{"compound": "CuSe2 on a GaN(000-1) substrate", "method": "r²SCAN", "interfacial energy [J m-2]": 1.11}
{"compound": "Pm-3m ThRh3(110) on C2/m HgCdO2(11-1)", "method": "r²SCAN+rVV10", "shortest nearest-neighbour distance across the interface [Å]": 2.11, "potential step due to the interface dipole [eV]": -0.97}
{"compound": "TiO2(101) [P42/mnm] grown on La2Pd2O5(110)", "method": "r²SCAN+rVV10", "work of separation (WoS) [J m-2]": 1.71, "shortest nearest-neighbour distance across the interface [Å]": 1.90}
{"compound": "PtSn(10-10)/SiO2(001) [P43212] interface", "method": "r²SCAN+rVV10 with HSE06 band edges", "remark": "this method failed a lab check: a barrier's change between two metals on one substrate", "Schottky barrier Φn [eV]": 3.49, "Schottky barrier Φp [eV]": 4.10}
{"compound": "interstitial Li at the Si0.5Ge0.5/Si(001) interface", "system": "1.69×10¹⁴ per cm²", "method": "HSE", "remark": "the alloy is an ordered stand-in", "interstitial energy in the silicon interior with respect to the main interface site [eV]": 0.06, "interstitial site energy at the interface, referenced to the main interface site [eV]": 0.00, "ΔE (interstitial in Si0.5Ge0.5 interior minus main interface site) [eV]": 0.00}
{"compound": "GaAs(110)/MgSiAs2(110) interface, lattice match 2", "method": "r²SCAN+rVV10", "remark": "this method missed its lab check", "valence-band edge of GaAs above that of MgSiAs2 [eV]": 0.52, "conduction-band edge of GaAs above that of MgSiAs2 [eV]": 0.00}
{"compound": "Pm-3m Sc3InN(100) on P4/mmm TiAlN2(001) [rock salt (100)]", "method": "r²SCAN+rVV10", "work of separation (WoS) [J m-2]": 1.60, "shortest nearest-neighbour distance across the interface [Å]": 2.51, "ΔΦ (Sc3InN relative to TiAlN2) [eV]": 1.98}
{"compound": "Mo2N on an AlGaAs2(001) substrate", "method": "r²SCAN with HSE06 band edges", "remark": "this method failed its lab check", "Schottky barrier Φn [eV]": 0.84, "Schottky barrier Φp [eV]": 0.90}